Calculated properties

HISS + transition-state theory with r2SCAN prefactors predicts that amorphous InGaZnO4 containing an H_i defect (mean of the samples) (remark: a learned potential made the glass; the activation energy is too high, to judge by measurements) has a log10 defect diffusivity (cm²/s), 100 °C, EF at conduction band minimum, trapping at q = -1 of -20.7, a log10 defect diffusivity (cm²/s), 200 °C, EF at conduction band minimum, trapping at q = -1 of -16.6, a log10 defect diffusivity (cm²/s), 300 °C, EF at conduction band minimum, trapping at q = -1 of -13.9 and a log10 defect diffusivity (cm²/s), 400 °C, EF at conduction band minimum, trapping at q = -1 of -12.0.
HISS + transition-state theory with r2SCAN prefactors predicts that O-site vacancy in amorphous quaternary In–Ga–Zn–O, In:Ga:Zn = 1:4:1 (simulation cell of 174 atoms, sample ID 3) (remark: a learned potential made the glass; not checked against measurements) has a log D (base 10, D in cm²/s) for the +2 charge state at 100 °C of -22.1, a log D (base 10, D in cm²/s) for the +2 charge state at 200 °C of -17.7, a log D (base 10, D in cm²/s) for the +2 charge state at 300 °C of -14.9 and a log D (base 10, D in cm²/s) for the +2 charge state at 400 °C of -12.9.